Simulation summary

formula  symmetry  system  functional  result
SrMg5P4  #164  [11-20]–[0001] shear strain: +2.25%  PBEsol  strain-induced change in total energy 1.269 meV/atom; shearing stress (τ) 0.860 GPa
CsRbK2Ca4Sb4  #107  -  HSE06  lattice constant a 7.618 Å; cell length c 17.00 Å; crystallographic density Dx 3.178 g/cc; average nearest-neighbour interatomic distance 3.347 Å
CuGaSi2O6  #146  -  r2SCAN  computed lowest direct band-gap energy E_dir 0.954 eV
LaPdAuSn2  #129  +1.5% [110] uniaxial strain  MVS  DOS near EF (about ±0.2 eV) 0.380 states/eV per atom